Computed values

We ran HSE06-D3(BJ)//r2SCAN+rVV10 on the reaction Al(CH3)2* → AlCH3* + CH3* (decomposition of an adsorbed fragment; the group's CH3 moves to a surface Ga atom that is bonded to its site, and its Al atom bonds to a surface As atom that is two bonds from its site) at two bonded surface atoms (Ga-CH3 and As-Al(CH3)2) on otherwise clean GaAs(110) surface (1.35 nm² supercell) (remark: not checked against measurements; the initial surface has a lower form; the surface rearranged as it relaxed) and found that its energy change of the reaction is 0.20 eV and its reaction energy into the product at the optimal site identified is 0.15 eV.
We ran HSE06-D3(BJ)//r2SCAN+rVV10 on the ligand transfer O* + NbCl5 → O-NbCl4* + Cl*, which hands Cl to a top Sn atom (originally bonded to 5 O) on clean rutile SnO2(110) surface (1.29 nm² supercell) (remark: not checked against measurements; sensitive to the slab's thickness) and found that its E(product) − E(separated reactants) is -3.30 eV.